[HSE12s] TaMo2N3 (R32, #155): mean atomic volume = 10.1 A^3/atom